YCrFeCoC [Pmmm], -1.5% biaxial strain in the (001) plane
functional: PET-OMat-S (machine-learned potential)
energy relative to the unstrained cell: 5.096 meV/atom
mean in-plane stress, positive in tension: -4.502 GPa

Ag2ZnSiSSe3 [Cm], -1.2% biaxial strain in the (001) plane
functional: PET-OMAD-S (machine-learned potential)
energy relative to the unstrained cell: 1.551 meV/atom
mean in-plane stress, positive in tension: -0.916 GPa

ordered InP0.2As0.8 [Imm2, no. 44], +2.25% (100) biaxial strain, out-of-plane dimension fixed
functional: PET-OMat-S (machine-learned potential)
energy relative to the unstrained cell: 10.52 meV/atom
mean in-plane stress, positive in tension: 2.445 GPa

CaGeO3 wollastonite, under biaxial strain of +0.8% in the (001) plane
functional: DFT-PBEsol
energy relative to the unstrained cell: 0.756 meV/atom
mean in-plane stress, positive in tension: 1.290 GPa

Bi2GeO5 [Cmc21], +1.5% biaxial strain in the (001) plane
functional: DFT-r2SCAN
energy relative to the unstrained cell: 3.217 meV/atom
mean in-plane stress, positive in tension: 2.640 GPa

Sc6RuTe2 [P-62m, no. 189], -2.25% [1-100] uniaxial strain
functional: DFT-PBEsol
energy relative to the unstrained cell: 2.294 meV/atom
uniaxial stress, positive in tension: -1.606 GPa

Cu4BeZnGe2Se6Te2 [Pm, no. 6], under biaxial strain of -0.8% in the (001) plane
functional: DFT-r2SCAN
energy relative to the unstrained cell: 1.299 meV/atom
mean in-plane stress, positive in tension: -1.069 GPa

Al5B2P2As5 [R3m, no. 160], under biaxial strain of +3% in the (0001) plane
functional: MACE-MPA-0 (machine-learned potential)
energy relative to the unstrained cell: 17.65 meV/atom
mean in-plane stress, positive in tension: 4.644 GPa

IrCu4Ag [P3m1], +2% uniaxial strain along [11-20]
functional: DFT (LDA)
energy relative to the unstrained cell: 2.443 meV/atom
uniaxial stress, positive in tension: 3.202 GPa

Mo2GaC MAX phase [P63/mmc], +0.75% uniaxial strain along [11-20]
functional: PET-MAD-S 1.6 (machine-learned potential)
energy relative to the unstrained cell: 0.367 meV/atom
uniaxial stress, positive in tension: 1.248 GPa

BaBi2Al2O7 [R32, no. 155], -3% [0001] uniaxial strain
functional: SevenNet-0 (machine-learned potential)
energy relative to the unstrained cell: 3.444 meV/atom
uniaxial stress, positive in tension: -1.968 GPa

Sn4CSi3 [Amm2], -1% biaxial strain in the (001) plane
functional: GFN1-xTB (tight binding)
energy relative to the unstrained cell: 1.014 meV/atom
mean in-plane stress, positive in tension: -0.673 GPa

ZnGaF5 [Immm, no. 71], +3% [100] uniaxial strain
functional: PET-MAD-S 1.6+D3(BJ) (machine-learned potential)
energy relative to the unstrained cell: 6.650 meV/atom
uniaxial stress, positive in tension: 5.544 GPa

Cd3In [Pm-3m], +1.6% biaxial strain in the (001) plane
functional: SevenNet-l3i5 (machine-learned potential)
energy relative to the unstrained cell: 0.481 meV/atom
mean in-plane stress, positive in tension: 0.208 GPa

PdNiCuSn [Pmmm, no. 47], sheared by +2.4% between the [001] and [010] axes
functional: MACE-MPA-0 (machine-learned potential)
energy relative to the unstrained cell: 1.522 meV/atom
shear stress: 1.400 GPa

ordered Cd0.25Hg0.25Zn0.5S [I-42m, no. 121], +2% [001] uniaxial strain
functional: DFT-r2SCAN
energy relative to the unstrained cell: 1.027 meV/atom
uniaxial stress, positive in tension: 0.836 GPa